{"compound": "Sr3Ir2Ge3", "space_group": "Cmcm", "method": "DFT (r2SCAN)", "mean Bader charge (Sr) [e]": 1.34, "mean Bader charge (Ir) [e]": -1.37, "mean Bader charge (Ge) [e]": -0.43}
{"compound": "Rb2NaPu3O12", "space_group": "R-3m", "method": "DFT (r2SCAN)", "electron density of states mass [m_e]": 3.4, "effective density of conduction states at 300 K [per cm³]": 1.6e+20, "distance to the next conduction band of its spin [eV]": 0.21, "distance to the conduction bottom of the other spin [eV]": 0.03, "hole mass [m_e]": 9.5, "hole density of states mass [m_e]": 7.8}